Calculated properties

Calculations on ZnSnAs2 (P-4m2) (at 600 K) with r²SCAN+rVV10 yield a lattice thermal conductivity of 9.3 W/(m K), an isotopically pure lattice thermal conductivity of 9.5 W/(m K), a lattice thermal conductivity in 100 nm grains of 4.8 W/(m K), a lattice thermal diffusivity of 5.7 mm²/s, an isochoric heat capacity of 1.64 MJ/(m³ K) and a heat capacity weighted anharmonic linewidth percent of frequency of 2.5.